Calculated properties

Task: estimate the r²SCAN-D4/SMD//B3LYP-D4 result for Si–Si bond oxidation in Si(OH)3-SiH3 (Si cluster model) by aqueous HO2⁻ (4 additional explicit water molecules, 1 M etchant, stepwise oxidation) (remark: this method missed its lab check).
Answer: Δ‡G at 25 °C (greatest increase from the reactants or any preceding local minimum) 41.2 kJ mol⁻¹ and log10 of the Eyring rate constant per bond (s⁻¹) at 25 °C and 1 M etchant 5.6